DFT results

| formula | case | method | remark | core-level O 1s binding-energy shift (relative to O bonded to H and Si in gaseous SiMe3(OH), after adding the adsorbate-free surface's work function) [eV] |
|---|---|---|---|---|
| pristine RuAl (110) facet | O atom (bonded to H and Si, and to Ru of the surface) of intact adsorbed SiMe3(OH), 1.00 nm⁻² coverage | PBEsol ΔSCF on r2SCAN+rVV10 geometries | not checked against measurements | -0.68 |